Simulation summary

LDA gives Ti3GaB in No. 63 a density of states within about 0.4 eV of the Fermi energy of 0.841 states/eV per atom.

SOGGA gives Ni4MgIn5Sn2 in No. 111 a density of states within about 0.4 eV of the Fermi energy of 0.433 states/eV per atom and a ΔE_mix vs. P-43m Ni4Mg3In5 and P-43m Ni4In5Sn3 of -4.449 meV/atom.

PBEsol gives Ta2WZn in P4/mmm a density of states within about 0.4 eV of the Fermi energy of 0.484 states/eV per atom and a frequency of the highest optical mode at Γ in the computed cell of 221.2 cm^-1.

PBEsol gives ZrPdGa in Cm a density of states within about 0.4 eV of the Fermi energy of 0.693 states/eV per atom and a frequency of the highest optical mode at Γ in the computed cell of 225.4 cm^-1.

PBEsol+SOC gives Zr3MoS4Se2Te2 in No. 1 a density of states within about 0.4 eV of the Fermi energy of 0.554 states/eV per atom, a maximum local spin moment of 0.855 μB and a largest orbital moment magnitude on any atom of 0.010 μB.

PBEsol gives Ta3Cr2MoCo3Pt3 in No. 2 a density of states within about 0.4 eV of the Fermi energy of 0.873 states/eV per atom, a spin polarisation near the Fermi level of 7.83 %, a VRH shear modulus G of 132.0 GPa, a Young's modulus (Voigt–Reuss–Hill average) of 337.8 GPa, a frequency of the highest optical mode at Γ in the computed cell of 273.0 cm^-1 and a maximum local spin moment of 1.040 μB.

TM predicts that Ir3WO8 in No. 71 has a density of states within about 0.4 eV of the Fermi energy of 0.434 states/eV per atom, a spin polarisation near the Fermi level of -0.34 % and a maximum local spin moment of 0.169 μB.

r2SCAN predicts that cubic triiron tetraoxide has a density of states within about 0.4 eV of the Fermi energy of 0.474 states/eV per atom and a spin polarisation near the Fermi level of -99.89 %.

HSE12s gives Y2GaSi in No. 6 a density of states within about 0.4 eV of the Fermi energy of 0.520 states/eV per atom, a frequency of the highest optical mode at Γ in the computed cell of 305.9 cm^-1 and a ΔE_mix vs. Cmcm YGa and Cmcm YSi of -24.11 meV/atom.

MS1 predicts that MnZnO2 in No. 115 has a density of states within about 0.4 eV of the Fermi energy of 0.138 states/eV per atom, a spin polarisation near the Fermi level of 95.66 %, a maximum local spin moment of 4.461 μB and a ΔE_mix vs. F-43m ZnO and F-43m MnO of -18.12 meV/atom.

WC predicts that La2Zr2BiPb in No. 74 has a density of states within about 0.4 eV of the Fermi energy of 1.141 states/eV per atom.

r2SCAN gives Fe2CuAl3 in No. 123 a density of states within about 0.4 eV of the Fermi energy of 0.745 states/eV per atom and a maximum local spin moment of 0.000 μB.